First-principles data

## hydrogen loss from adsorbed CH2NH (CH2NH* → CH2N* + H*) on the Ni/Si-terminated NiSi(010) slab with bulk axes b < a < c
rev-vdW-DF2 results
N-H bond length in the transition state (breaking bond): 1.49 Å
magnitude of the TS imaginary frequency with the slab atoms held fixed: 1509 cm-1
net Bader charge of the adsorbate at the transition state: -1.50 e
ZPE correction to the forward barrier: -0.22 eV

## H-transfer step from adsorbed BHBr2 to the W(110) surface, BHBr2* → BBr2* + H*
harmonic transition-state theory on r2SCAN+rVV10//rev-vdW-DF2 results
remark: the same calculation in rev-vdW-DF2 missed its lab check on barriers
log10 k_f(200 °C) in s⁻¹: 9.2
log10 k_f(300 °C) in s⁻¹: 10.0
log10 k_f(400 °C) in s⁻¹: 10.6
300 °C reverse rate constant per site at unit coverages, log10(k/s⁻¹): 9.0
log10 of the reactive uptake coefficient per gas-surface collision at T = 300 °C: 0.0

## SiHCl2* → SiCl2* + H* on Co/Si-terminated CoSi2(110)
optB88-vdW//rev-vdW-DF2 results
remark: not checked against measurements
ΔE_rxn (species adsorbed separately): 0.02 eV

## amorphous Al2O3 with 7.2 OH per nm², reaction [C6H5N]H* + Ru(EtCp)2 → [C6H5N]Ru(EtCp)* + EtCpH (Ru(EtCp)2 = bis(ethylcyclopentadienyl)ruthenium) at a full inhibitor layer of aniline (bound by aniline + OH* → C6H6N* + H2O; 4.5 per nm²), less one molecule per cell,, 1.11 nm² cell, gas at 10 Pa
transition-state theory on r2SCAN+rVV10 results
remark: not checked against measurements; a higher saddle may lie on the way; crowded by its periodic images; one patch of a glass that a learned potential made; the slab has a lower form; with estimated vibrations
Arrhenius parameter E_a for the rate constant from the adsorbed state at 250 °C: 3.84 eV
log10 of the first-order pre-exponential factor for reaction of the adsorbed species in s⁻¹ at 250 °C: 11.9
log10 of the rate constant from the adsorbed state in s⁻¹ at 250 °C: -25.1

## a-Si3N4 with an areal density of 4.3 per nm² for NH2 and 4.3 per nm² for NH, reaction N-H* + SiH3(NiPr2) → N-SiH3* + HNiPr2 (SiH3(NiPr2) = (diisopropylamino)silane), 10 Pa gas pressure, 1.16 nm² cell
transition-state theory on rev-vdW-DF2//r2SCAN+rVV10 results
remark: this method missed its lab check on sticking probabilities; a lower path may exist; its edge-sharing tetrahedra may be unusually reactive; one patch of a glass that a learned potential made; the slab has a lower form
base-10 logarithm of the per-site net rate in s⁻¹ at 150 °C, assuming no competing reactions: -8.9
base-10 logarithm of the per-site net rate in s⁻¹ at 250 °C, assuming no competing reactions: -7.7
base-10 logarithm of the per-site net rate in s⁻¹ at 350 °C, assuming no competing reactions: -6.8
base-10 logarithm of the per-site net rate in s⁻¹ at 450 °C, assuming no competing reactions: -6.1

## thermal atomic layer deposition of Rh on Rh(111) using [RhCl(CO)2]2 and O2, doses: 10 Pa for 2 s then 100 Pa for 10 s, with 5 s purges
a mean-field microkinetic model on r2SCAN+rVV10//rev-vdW-DF2 (worse than guessing on published processes) results
remark: this model missed its lab check; the model has no sink for the precursor's carbon, so any that stays limits growth; the slab's lower magnetic state isn't used; unlimited, CVD-like growth from an endless supply of gas
net Rh GPC at 400 °C: 22 atoms/nm²

## dissociation of CrO2I2 into CrOI2 and O in the gas phase
ωB97M-V//ωB97X-D3(BJ) results
remark: not checked against measurements; unsure, as CCSD(T) disagrees; the double hybrid and the other functionals disagree
bond dissociation energy at 0 K: 3.54 eV

## rearranged configuration of clean monoclinic HfO2(001) after HF adsorption at 0.9 molecules/nm², cell area 1.05 nm²
r2SCAN+rVV10 results
broken backbonds per supercell: 0.0

## surface reaction BN(ads) → B(ads) + N(ads) on Al-terminated Al3Ta(110)
harmonic transition-state theory on rev-vdW-DF2 results
remark: this method missed its lab check on barriers
log10 k_f(200 °C) in s⁻¹: -6.9
log10 k_f(300 °C) in s⁻¹: -3.4
log10 k_f(400 °C) in s⁻¹: -1.0
300 °C reverse rate constant per site at unit coverages, log10(k/s⁻¹): 9.1

## In,Nb-codoped polar orthorhombic ZrO2 (Pca2₁) with 6.25% In and 6.25% Nb on the cation sites, zero external stress, random alloy modelled by one Zr28In2Nb2O64 SQS
DFT-LDA results
remark: not checked against measurements
average high-frequency dielectric constant ε_∞: 5.58

## H/Si(100)-(2×1) (1 ML, one H per dimer atom), surface Si atom (bonded to 3 Si, and to Hf of the adsorbate; level with the adsorbate-free surface's top heavy atom) beside the adsorbed product of the step Si-H* + HfCl4 → Si-HfCl3* + HCl, θ = 0.85 nm⁻²
r2SCAN on r2SCAN+rVV10 geometries results
remark: the product may have lower forms
Bader effective charge of silicon in the ground state: -0.31 e
QTAIM charge of Si in the presence of the core hole, including the hole's charge: -1.41 e

## Si-substituted Pca2₁ Hf0.5Zr0.5O2, 6.25% of cation sites, lattice-matched to the polar phase's (111) plane under 0% biaxial strain, own minimum-energy orientation, cation disorder from a single Hf15Zr15Si2O64 SQS
r2SCAN+rVV10 results
Bader charge of Si (average): 3.30 e
Bader charge of Hf (average): 2.73 e
Bader charge of Zr (average): 2.69 e
Bader charge of O (average): -1.37 e